Task: estimate the r2SCAN result for Ga and Ta on each other's sites in Ta-Ga compound Ta5Ga3 in I4/mcm (charge: 0).
Answer: swap energy ΔE_swap for two nearby atoms 2.44 eV

Task: estimate the r2SCAN result for the (213) surface of scheelite-type silver pertechnetate (outermost layer O, subsurface O, AgO2 and Tc, from the bulk band edges).
Answer: conduction band minimum below the vacuum level 5.57 eV

Task: estimate the r2SCAN result for the (010) surface of MgSiP2 (magnesium silicon phosphide) in Pna21 (outermost layer P, subsurface MgSi).
Answer: theoretical energy gap at the surface 1.54 eV

Task: estimate the r2SCAN result for the (0001) surface of TiMn2 in P63/mmc (ending in Ti over 3 Mn).
Answer: work function φ 3.27 eV

Task: estimate the r2SCAN+rVV10 with HSE06 band edges result for N incorporated on the Se sublattice (N_Se) in cesium yttrium cadmium selenide (CsYCdSe3) in Cmcm (4c site at fractional coordinates (0, 0.94, 0.25), growth optimized for forming this defect) (remark: further charges may be stable).
Answer: ΔE_f(q = +3) with the Fermi energy at the VBM 3.25 eV, ΔE_f(q = +2) with the Fermi energy at the VBM 3.00 eV, ΔE_f(q = +1) with the Fermi energy at the VBM 3.39 eV, ΔE_f(q = 0) with the Fermi energy at the VBM 2.87 eV and ΔE_f(q = -1) with the Fermi energy at the VBM 3.44 eV

Q: What does DD-RSH-CAM give for Fe incorporated on the Sn sublattice (Fe_Sn) in Ag2HgSnTe3S in Cm (remark: further charges may be stable)?
A: The transition level ε(−1/−2) measured from the VBM is 0.55 eV and the transition level ε(−1/−2) measured down from the CBM is 0.09 eV.

Task: estimate the r2SCAN result for the (101) surface of zircon (ZrSiO4) (outermost layer Zr, subsurface 2 O, from the bulk band edges).
Answer: IP 6.27 eV

Q: What does r2SCAN give for As on Si's site next to B on C's site in 4H-SiC in P63mc?
A: The lowest calculated energy vs. the NN pair (charge 0, separation 3.61 Å) is 0.87 eV.

Task: estimate the r2SCAN with HSE06 band edges result for N on O's site in cubic BaZrO3 in Pm-3m.
Answer: transition level ε(+3/+2) measured from the VBM 1.24 eV, transition level ε(+3/+2) measured down from the CBM 3.45 eV, transition level ε(0/−1) measured from the VBM 1.88 eV and transition level ε(0/−1) measured down from the CBM 2.81 eV

Q: What does r2SCAN give for the (100) surface of Sr2PdIrO6 in C2/m (ending in Sr over O) (remark: The ionisation energy lies outside the usual range, so it may be wrong)?
A: The sphere-integrated magnetic moment of the topmost oxygen atoms is 0.28 μ_B and the sphere-integrated magnetic moment of the topmost iridium atoms is 1.01 μ_B.

Experiment gives Ge (Fd-3m) a defect level above the valence band of 0.23 eV (for Cu, interstitial Cu, deep donor, level H3, p-type, DLTS) and a defect level above the valence band of 0.23 eV (single crystal, for Cu, interstitial, deep donor, DLTS).
Q: What does r2SCAN with HSE06 band edges give for a Cu interstitial (Cu_i) in 4H-germanium in P63/mmc?
A: The transition level ε(+1/0) measured from the VBM is 0.56 eV and the transition level ε(+1/0) measured down from the CBM is 0.01 eV.

Task: estimate the r2SCAN result for the (21-34) surface of In3AlO6 in R-3 (ending in In2O3 over In2Al2O6, from the bulk band edges).
Answer: IP 6.38 eV